formula	symmetry	case	method	result	observed
tetragonal MgTi2FeIr2Ga2	P-4m2, tetragonal	neutral antisite titanium on the iridium sublattice (8-fold site), 32-atom cell, from the pure elements	DFT (r2SCAN)	formation energy 2.77 eV	-
cubic KNa2Sb(110) surface	Fm-3m, cubic	8.2 Å film	rev-vdW-DF2	electron affinity 3.34 eV	KNa2Sb (cubic, Fm-3m): electron affinity 1 eV (p-type)